DFT results

Crystal & Case & Method & Remark & Result \\
\hline
gaseous Rh(acac)(chd) & name: (acetylacetonato)(1,3-cyclohexadiene)rhodium & r²SCAN-D4//ωB97X-D3(BJ) & not checked against measurements & vertical ionization energy 7.09 eV; adiabatic ionization energy 6.88 eV; adiabatic electron affinity 0.19 eV; anion vertical detachment energy 0.83 eV \\
NO(ads) on Ir(211) & - & RPBE//rev-vdW-DF2 & the same calculation in rev-vdW-DF2 missed its lab check & adsorption energy (negative if bound) -2.52 eV; formation energy (against NH3(g), H2O(g) and H2(g)) 1.58 eV \\
amorphous MoO3 with 4.1 OH/nm² (model of the native oxide on Mo) & reaction [C4H9S]* + HfCl4 → Cl* + [C4H9S]HfCl3 at a full inhibitor layer of butanethiol (bound by BuSH + OH* → C4H9S* + H2O; 4.1 per nm²), 1.46 nm² cell, gas at 10 Pa & transition-state theory on HSE06-D3(BJ)//r²SCAN+rVV10 & not checked against measurements; from a constrained structure, not a true saddle; one patch of a glass that a learned potential made; the products lie above the transition state; with estimated vibrations & Arrhenius activation energy of the reaction from the adsorbed state (250 °C) 1.61 eV; log10 of the rate constant of the reaction from the adsorbed state in s⁻¹ (250 °C) -2.4; log10 of the reaction probability per collision (250 °C) -16.0 \\
amorphous InGaZnO4 & O atom (neighbours Ga at 1.78 Å (which has 3 O), Zn at 1.94 Å (5 O), Zn at 2.05 Å (6 O); 2.83 Å from the defect) at an O vacancy (charge +1; the missing O was bonded to 1 In, 1 Ga and 2 Zn; nearest metals Ga at 1.9 Å, Zn at 2.2 Å, Zn at 2.3 Å, In at 2.5 Å and Zn at 3.3 Å) & DFT-r2SCAN & a learned potential made the glass; it may ionize in a larger cell; this form is never the stable one in HSE06 & net s spin on the atom (in its PAW sphere) 0.005 electrons; net p spin on the atom (in its PAW sphere) 0.046 electrons \\
the gas-phase reaction GeCl2(OiPr)2 → GeCl2(OiPr) + OiPr & - & PBE0-D3(BJ) & not checked against measurements & bond dissociation enthalpy at 298 K 347.0 kJ/mol; reaction entropy at 298 K and 1 bar 204 J/(mol K) \\
complex of one oxygen vacancy and 2 additional hydrogen atoms near the boundary between an amorphous Al2O3 film and bixbyite-phase In2O3(001) & 7.3 Å into the bixbyite In2O3 from interface 1 & DFT-r2SCAN & one site in one model; the passivant doesn't stay bonded at the defect; an unsure charge correction; not checked against measurements & passivation reaction energy (negative if exothermic) exchanging atoms with H2 molecules (Fermi level at mid-gap of bixbyite In2O3) -1.63 eV \\
(0001)-oriented crystalline SiO2 (α-quartz) with 9.7 geminal surface hydroxyls per nm² & surface O atom (bonded to H, and to F of the adsorbate; donating an H bond to O; 1.6 Å above the adsorbate-free surface's top heavy atom) beside reacted F2 (split into FHO (with OH from the slab, with no bond to the surface) and F (on Si)), coverage 0.70 per nm² & HSE06 ΔSCF on r²SCAN+rVV10 geometries & its lab check passed, but had no case like this; other products may be lower; less sure, as electrons probably drifted into a level that the hole pulls down & core-level O 1s binding energy (from the vacuum level of the adsorbate-free surface, calibrated to one measured line) 540.82 eV; core-level O 1s binding-energy shift (relative to the substrate's own line) 2.84 eV \\
clean cubic TaN(100) in a distorted geometry & C atom (in C2H3O; bonded to O and C, and to Ta of the surface) of reacted acetic acid (split into C2H3O (on Ta) and OH (on Ta)), coverage 0.65 per nm² & r²SCAN ΔSCF on r²SCAN+rVV10 geometries & its lab check passed, but had no case like this; the thin slab distorts; the surface is metastable, as it has a lower form; the slab is probably too thin, so it may be 0.4 eV off; other products may be lower & core-level C 1s binding energy (from the Fermi level, calibrated to one measured line) 284.43 eV \\